Simulation summary

crystal; space group; system; functional; remark; result
IrAl (CsCl prototype), Σ3 (111)[1-10] symmetric tilt grain boundary, P on Ir site; -; replacing the most tightly squeezed iridium atom, one solute atom for every 0.62 nm²; r2SCAN; "not checked against measurements; the solute relaxes over 1 Å off that site"; segregation energy from a substitutional site in bulk IrAl (negative if bound) -1.09 eV
amorphous oxide of In and Ga in the atomic ratio 1:2; -; "O atom (bonded to 2 In and 2 Ga; 2.70 Å from the defect) at interstitial H (charge +1; as a hydroxyl; nearest metals Ga at 2.4 Å, In at 2.5 Å, Ga at 2.6 Å, In at 2.7 Å and Ga at 2.8 Å)"; r2SCAN; "such values missed their lab check; a learned potential made the glass"; "quadrupole coupling C_Q of ¹⁷O -2.68 MHz; field-gradient asymmetry η 0.57"
Σ5 (430)/(100)[001] asymmetric tilt grain boundary in fluorite CoSi2; -; -; PBEsol; "not checked against measurements; may include another fault beside the boundary; a lower structure may exist"; work of separation 3.38 J/m²
InGaZnO4; P2/m; Li on Zn's site next to interstitial H, Ga and Zn ordered in rows, charge +1, spin 1/2, about C1 symmetry, nucleus: Zn with 4 O at 1.93 to 1.98 Å, 2.53 Å from the atom with the most spin; r2SCAN on HSE06 geometries; the isotropic part lacks core polarization; "isotropic ⁶⁷Zn hyperfine coupling a -16.8 MHz; axial ⁶⁷Zn hyperfine coupling b (A∥ = a + 2b) 3.19 MHz"
amorphous In-Ga-Zn oxide (In:Ga:Zn = 1:3:2); -; "Ga atom (with a share of the trapped electrons; neighbours O at 1.88, 1.90 and 2.03 Å; nearest metal Zn at 2.47 Å; 1.57 Å from the defect) at an O vacancy holding one H (charge -1; as H on metal; the missing O was bonded to 1 Ga and 3 Zn; nearest metals Ga at 1.6 Å, Zn at 1.6 Å, Ga at 2.0 Å, Ga at 3.2 Å and Ga at 3.3 Å)"; r2SCAN ΔSCF; "not checked against measurements; a learned potential made the glass; it may ionize in a larger cell; metals trap two of the electrons, and in HSE06 such forms are almost never as stable as charge +1; without the cell's charged background, about 0.2 eV higher per unit of positive charge"; core-level Ga 2p binding-energy shift (relative to its element's mean in the defect-free film) -0.81 eV
amorphous HfO2 between TiN(001) electrodes; -; "O atom (bonded to 3 Hf at 2.06 to 2.07 Å; 4.1 Å into the amorphous HfO2 from the electrode's outer plane) in a stack"; LAK ΔSCF on r2SCAN geometries; "atoms' shifts narrowly missed their lab check; one small model of the interface; the stack has a lower, rebuilt form; the oxide's binding energies are probably too high"; core-level O 1s binding energy (from the Fermi level, calibrated to one measured line) 531.35 eV
a free-standing (010) film of 6 cation layers cut from polar orthorhombic (Pca21) HfO2; -; polar axis c, with 1 × (3 O replaced by 2 N) on each face per 26 Å² cell; PBEsol on r2SCAN+rVV10 geometries; not checked against measurements; "surface energy (mean of both faces, relative to the crystal and free NH3 and H2O at 0 K) 4.72 J/m²; energy relative to the bulk monoclinic (P21/c) phase and free NH3 and H2O at 0 K 1353.1 meV per cation; energy of the crystal that it was cut from relative to the bulk monoclinic (P21/c) phase 60.0 meV per cation; energy change from the bare film (per 3 O replaced by 2 N, taking up NH3 and giving off H2O, negative if favorable) 4.612 eV; magnitude of the difference between its faces' vacuum levels 0.00 eV"
beta-trisilicon tetranitride; -; vacancy-C pair (V_N–C_Si), charge 0, spin 1/2, on the N site with 3 Si at a mean 1.73 Å, about Cs symmetry, nucleus: N with 1 C at 1.46 Å and 2 Si at 1.76 to 1.78 Å, 1.46 Å from the atom with the most spin, mean of 2 alike; r2SCAN on HSE06 geometries; the sign means little, as η is near 1; quadrupole coupling eQVzz/h of ¹⁴N -3.54 MHz
boron nitride; F-43m; B-site Mo (Mo_B), q = +1, 2 unpaired spins, without phonon-carrier scattering; r2SCAN + T-matrix and Boltzmann transport; "this method missed its lab check on dopants that give free carriers; the defect's scattering is probably a little low; leaves out scattering by the defect's spin or reorientation"; "lattice thermal conductivity at 300 K (1e17 defects/cm³) 809 W/(m K); lattice thermal conductivity at 300 K (1e18 defects/cm³) 778 W/(m K); lattice thermal conductivity at 300 K (1e19 defects/cm³) 646 W/(m K); lattice thermal conductivity at 300 K (1e20 defects/cm³) 312 W/(m K); lattice thermal conductivity at 300 K (1e21 defects/cm³) 79.2 W/(m K)"
4H-SiC; P63mc; B on C's site next to interstitial C, 4H polytype, charge -1, Cs symmetry, local vibrational mode: the highest of 3 found about its light atoms, shared by the defect's C and B; RPBE at r2SCAN's lattice; -; harmonic wavenumber 1340 cm-1
the reaction Ir(C2H4)2(Cp)* → Ir(C2H4)2* + (Cp)* on Ir(111); -; -; harmonic transition-state theory on RPBE//rev-vdW-DF2; "the path may rise further; only an estimate, as no saddle converged"; "log10 of the backward rate constant in s⁻¹ (300 °C, per site at unit coverages) -8.6; log10 of the reaction probability per collision from the gas (300 °C) -14.2"
an isolated pair of neutral Sn and Re atoms; -; lowest electronic state found, relative to the separate atoms; scalar-relativistic CCSD(T); not checked against measurements; interaction energy (1 Å apart) 291.6 eV
the second intermediate in the aqueous cleavage of the Ga-P bond of Ga(OH)2(H2O)-PH2 (a cluster model of GaP) by HF; -; "2 further explicit waters, etchant at 1 mol/L, a path on which the metal first binds the new group; at this point: with the bond whole and a new group other than water on the metal"; ωB97M-V/SMD//B3LYP-D4; -; "Ga-P Wiberg bond order (bond to the leaving group) 0.46; intrinsic atomic orbital charge on the central Ga 1.25 e; intrinsic atomic orbital charge on the leaving P 0.24 e; Ga-F Wiberg bond order (new bond) 0.53"
HfO2 (Pca2₁) doped with Ce at 6.25% of the cation sublattice; -; (001) film, -1% epitaxial strain, one Hf30Ce2O64 SQS supercell; r2SCAN+rVV10; not checked against measurements; "mean static permittivity (at fixed strain) 21.3; static permittivity normal to the film (at fixed strain) 22.4; mean optical permittivity 4.88; static permittivity along the long axis a (at fixed strain) 19.0; static permittivity along b (at fixed strain) 22.7; static permittivity along the polar axis c (at fixed strain) 22.4"
zinc-blende GeSi; -; Ge-site Fe (Fe_Ge), modeled as ordered, net defect charge -1 e, total spin 1/2; HSE06; rough, as its electronic state depends on the k-points; "distance from Fe to Si (the nearest Si) 2.32 Å; stretching force constant between Fe and Si (the nearest Si) 6.8 eV/Å²; distance from Fe to Si (the 2nd to 4th nearest Si) 2.33 Å; stretching force constant between Fe and Si (the 2nd to 4th nearest Si) 5.6 eV/Å²"
amorphous SiO2 with 4.1 OH per 100 Å² of surface; -; "reaction O-[C3H9Si]* + InMe3 → O-InMe2* + [C3H9Si]Me (InMe3 = trimethylindium) at a full inhibitor layer of (dimethylamino)trimethylsilane (bound by SiMe3(NMe2) + H* → SiC3H9* + C2H7N; 2.8 per nm²), 1.45 nm² slab cell, gas phase at 10 Pa"; transition-state theory on optB88-vdW//r2SCAN+rVV10; "not checked against measurements; one patch of a glass that a learned potential made; the slab has a lower form; with estimated vibrations"; "log10 of the net rate per site in s⁻¹, ignoring competing reactions (150 °C) -20.9; log10 of the net rate per site in s⁻¹, ignoring competing reactions (250 °C) -17.5; log10 of the net rate per site in s⁻¹, ignoring competing reactions (350 °C) -15.1"